Computed values

r²SCAN predicts that Ca3Cu2 (space group Immm) has an electronic density of states near the Fermi level (within about 0.2 eV) of 0.705 states/eV per atom, a free-carrier plasma energy averaged over all directions of 4.435 eV and a ρ × λ (directional average) of 14.80 10⁻¹⁶ Ω m².
PET-MAD-S 1.6 (machine-learned potential) predicts that BaAu2GeSe4 (space group I222) has an incompressibility of 33 GPa.